| formula | space group | case | functional | result |
|---|---|---|---|---|
| manganese iron vanadium oxide (Mn2Fe2V2O9) | P-3c1 | - | PBE+U | a-axis length 5.171 Å; c-axis length 14.13 Å |
| ScMnGe2O7 | Cmme | - | PBE+U | a-axis length 7.862 Å; lattice constant b 12.79 Å; c-axis length 4.824 Å |
| SnGeSSe | Pmc21 | under biaxial strain of -2% in the (001) plane | rev-vdW-DF2 | a-axis length 3.836 Å; lattice constant b 4.405 Å; c-axis length 11.10 Å; crystal density 5.356 g cm⁻³; mean nearest-neighbour (NN) spacing 2.569 Å; shortest Ge–X distance (X in the first shell) 2.488 Å |
| Pb2ZrTiO6 | I4mm | +2.4% uniaxial strain along [001] | PBEsol | a-axis length 5.636 Å; c-axis length 8.495 Å; crystal density 7.994 g cm⁻³; mean nearest-neighbour (NN) spacing 2.041 Å; shortest Pb–X distance (X in the first shell) 2.530 Å; longest Pb–neighbour distance in the first coordination sphere 2.869 Å |
| tungsten molybdenum sulfide (WMo3S8) | Imm2 | - | PBE+D3(BJ) | a-axis length 3.150 Å; lattice constant b 24.16 Å; c-axis length 5.456 Å; crystal density 5.824 g cm⁻³; mean nearest-neighbour (NN) spacing 2.400 Å; shortest Mo–X distance (X in the first shell) 2.399 Å |
| magnesium tin oxide (MgSnO2) | P4mm | P = 2 GPa | PBE+D3(BJ) | a-axis length 3.917 Å; c-axis length 12.50 Å; crystal density 4.544 g cm⁻³; mean nearest-neighbour (NN) spacing 2.093 Å; shortest Sn–X distance (X in the first shell) 2.240 Å; longest Sn–neighbour distance in the first coordination sphere 2.271 Å |
| Al3B5N8 | Pmm2 | P = 1.5 GPa | rev-vdW-DF2 | a-axis length 5.444 Å; lattice constant b 6.014 Å; c-axis length 4.822 Å; crystal density 2.598 g cm⁻³; mean nearest-neighbour (NN) spacing 1.517 Å; shortest B–X distance (X in the first shell) 1.386 Å |
| ZnIn2O4 | Pnma | - | PBEsol | a-axis length 10.42 Å; lattice constant b 3.291 Å; c-axis length 10.51 Å; crystal density 6.612 g cm⁻³; mean nearest-neighbour (NN) spacing 2.002 Å; shortest O–X distance (X in the first shell) 1.847 Å |
| Mg2TiGeO6 | R3 | at 15 GPa | r2SCAN | a-axis length 4.912 Å; c-axis length 13.34 Å; crystal density 4.739 g cm⁻³; mean nearest-neighbour (NN) spacing 1.868 Å; shortest Ti–X distance (X in the first shell) 1.862 Å; longest Ti–neighbour distance in the first coordination sphere 2.039 Å |
| ZrSi4C3Ge2 | P3m1 | - | PBEsol | a-axis length 3.059 Å; c-axis length 17.36 Å; crystal density 4.543 g cm⁻³; mean nearest-neighbour (NN) spacing 2.093 Å |
| Ti-Nb compound TiNb | P3m1 | - | PBEsol | a-axis length 2.865 Å; c-axis length 14.58 Å; crystal density 6.765 g cm⁻³; mean nearest-neighbour (NN) spacing 2.849 Å; minimum pair distance r_min around Nb sites 2.865 Å |
| Al6SiGe | P-6m2 | uniaxial [1-100] strain of +3% | PBE | a-axis length 5.798 Å; c-axis length 4.719 Å; crystal density 3.244 g cm⁻³; mean nearest-neighbour (NN) spacing 2.798 Å; shortest Ge–X distance (X in the first shell) 2.809 Å; longest Ge–neighbour distance in the first coordination sphere 2.925 Å |